Simulation summary

## Co(CO)4* → Co(CO)3* + CO* on H-precovered, Si-terminated CoSi2(111) (8.1 H/nm²), A = 1.12 nm²
RPBE//rev-vdW-DF2 results
remark: the layer has a lower arrangement that the search missed
barrier height from the adsorbed reactant to the transition state: 0.51 eV
apparent activation barrier, referenced to the gas-phase reactant: 0.00 eV

## WOF4* + H* ⟶ WOF3* + HF* over the Si-terminated tetragonal-phase WSi2(112) slab precovered with 7.2 H atoms per nm², A = 1.24 nm²
RPBE//rev-vdW-DF2 results
remark: it binds differently on the clean surface
TS energy shift, covered minus clean surface, gas-referenced: 0.20 eV

## Be interstitial in a-Ru50Ti50, atom relaxed after insertion at the largest voids, unweighted mean over sites
DFT-r2SCAN results
remark: not checked against measurements; a learned potential made the glass; the glass settled further at some sites
E_sol (ref. bulk Be): -0.08 eV
solution energy at the easiest hop's saddle against bulk Be: 0.77 eV

## adsorbate-free Pt(111), C atom (in C11H10Co2O5; bonded to O and Co; C-O 1.14 Å, C-Co 1.72 Å) of the adsorbed product of the step CCTBA → CO* + C11H10Co2O5* (CCTBA dissociates at its Co-C bond), surface concentration Γ = 0.94 nm⁻²
PBEsol ΔSCF on r2SCAN+rVV10 geometries results
remark: its lab check passed, but had no case like this; the program warned about the relaxation's electronic state; the product may have lower forms
E_B(C 1s) (E_F = 0, calibrated to one experimental line): 286.18 eV

## BeO (P63mc), B4 structure, tensile axis ∥ [2-1-10], uniaxial stress state
DFT-r2SCAN results
min. phonon freq. (15% tensile strain, small-supercell q-points, excl. Γ acoustic modes, imaginary if < 0): 7.03 THz
min. phonon freq. (20% tensile strain, small-supercell q-points, excl. Γ acoustic modes, imaginary if < 0): 5.27 THz

## melt-quenched amorphous InGaZnO4 (quench rate 3 K/ps), Ga atom (bonded to 4 O; 2.44 Å from the defect) at interstitial H (charge -1; as a hydroxyl; nearest metals Ga at 2.4 Å, Ga at 2.4 Å, Zn at 2.6 Å, Ga at 3.2 Å and Ga at 3.3 Å)
LAK on r2SCAN geometries results
remark: such values missed their lab check; a learned potential made the glass; it may ionize in a larger cell; metals trap two of the electrons, and in HSE06 such forms are almost never as stable as charge +1
⁷¹Ga quadrupole coupling C_Q (eQV_zz/h): 19.5 MHz

## near-interface N_O in an a-Al2O3/a-InGaZnO4 stack, a-InGaZnO4 side, 6.6 Å from interface 2, local coordination 2 Ga + 1 In + 1 Zn
DFT-r2SCAN results
remark: one site in one model; includes a wider rearrangement of the stack; not converged with the cell's size; its depth differs with its charge; the same calculation in HSE06 missed its lab check
effective correlation energy U_eff at charge state 0: -0.39 eV

## bare Cu(110) substrate, ordered monolayer of the carboxylic acid C7H6O2 (R-COOH → RCOO* + ½ H2, R = phenyl), 1-molecule cell, 3.72 molecules/nm²
rev-vdW-DF2 results
remark: not checked against measurements; a thicker slab binds a little more weakly
reaction energy per molecule relative to the uncoated surface and gas-phase molecules (negative = favorable): -1.42 eV
ΔE_rxn per unit area (vs uncoated surface + gas, negative if exothermic): -5.3 eV/nm²

## short-circuited Ru(0001)/wurtzite Al0.67Sc0.33N(0001)/Ru(0001) capacitor, 8 cation planes thick, ordered alloy with zigzag chains of the rarer cation, hcp Ru strained to fit the film, abrupt single-domain model, with 2/3 N added for each outermost cation at its top interface, polarized away from the top interface, planes counted from the interface that the polarization points away from
r2SCAN+rVV10 results
remark: not checked against measurements
N(E_F) in cation plane 1: 0.025 per eV per cation
N(E_F) in cation plane 2: 0.0043 per eV per cation
N(E_F) in cation plane 3: 0.00044 per eV per cation
N(E_F) in cation plane 4: 0.00019 per eV per cation
N(E_F) in cation plane 5: 0.00048 per eV per cation
N(E_F) in cation plane 6: 0.0018 per eV per cation

## activated complex in the gas-phase protolytic reaction RuCl4 + (CH3)2NNH2 → Ru(CH3N(CH3)NH)Cl3 + HCl, on the S = 0 spin surface
ωB97X-D3(BJ) results
imag. freq. (abs. value): 793 1/cm
net Hirshfeld charge on the first reactant moiety: -0.40 e

## gas-phase dissociative ionization e⁻ + Ru(NH2)(hfac)(CO)2 → Ru(NH2)(hfac)(CO)⁺ + CO + 2 e⁻, hfac: hexafluoroacetylacetonato
ωB97M-V//ωB97X-D3(BJ) results
remark: not checked against measurements
0 K thermochemical limit for the reaction: 9.35 eV

## hydroxylated α-Al2O3(0001) (15.3 bridging OH/nm²), C atom (in a molecule with no bond to the surface; bonded to 3 H and C; one of 2 alike) of intact adsorbed tricarbonyl(2,3-dimethylbutadiene)ruthenium, surface concentration Γ = 0.73 nm⁻²
PBEsol ΔSCF on r2SCAN+rVV10 geometries results
remark: not checked against measurements
core-level C 1s binding-energy shift (relative to C bonded to 3 H and C in gaseous Ru(dmbd)(CO)3): -1.70 eV

## θ-TaN(0001), with a full layer of NH in the places of the next N, reaction N-Ta(NtBu)(NEt2)2* + H → N-Ta(NtBu)(NEt2)(NEtCHMe)* + H2 (hydrogen abstraction by a radical; following N-H* + Ta(NtBu)(NEt2)3 → N-Ta(NtBu)(NEt2)2* + HNEt2; the grafted Ta is bonded to one N of the surface), 0.89 nm² cell
r2SCAN+rVV10 results
remark: not checked against measurements; a structure isn't fully relaxed; its electronic state is in doubt
E_rxn (separated products vs. separated reactants): -0.85 eV
energy change from the separated reactants to the separated products, at the energetically preferred site found: -2.11 eV
pre-desorption reaction energy, from separated reactants to adsorbed products: -0.90 eV

## pristine IrO2(110) surface, etch step *Ir + *OH + HF(g) → *Ir-F + H2O(g) (HF turning OH into H2O; once the site has reacted with 1 HF), cell area 1.20 nm²
RPBE//r2SCAN+rVV10 results
remark: not checked against measurements
reactant adsorption energy before reaction (negative means binding): -0.52 eV
most favorable ΔE_r among the sites examined, with reactants and products both at infinite separation: 0.34 eV

## rutile GeO2 (P42/mnm), Cu on Ge's site, charge +1, spin 2, about C2v symmetry, nucleus: O with 1 Cu at 1.98 Å and 2 Ge at 1.98 to 2.04 Å, 1.98 Å from the atom with the most spin, mean of 2 alike
DFT-HSE06 results
atomic p spin population ρ_p (PAW sphere): 0.776 electrons

## parallel bilayer of GaSe-type AlSe on HfSe2 in AbC BccB stacking, registry given bottom first, anions in caps, strained to a shared lattice constant a
DFT (LDA) results
remark: not checked against measurements
energy relative to AbC AbbA stacking: 20.95 meV per unit cell
interlayer separation measured between the facing planes of atoms: 3.127 Å
dipole potential step (upper vacuum relative to lower vacuum): 51.5 mV
rigid-layer shear (C) mode frequency: 11.0 1/cm
rigid-layer breathing mode frequency: 29.2 1/cm